Calculations on Nb3Fe5B2 [P4/mbm] with r2SCAN yield a principal EFG component V_zz at the B site of -0.28 ×10²¹ V/m², an EFG asymmetry parameter η at the B site of 0.25, a B NQCC (absolute value) of 0.272 MHz and a maximum boron nuclear quadrupole resonance (NQR) frequency of 0.138 MHz.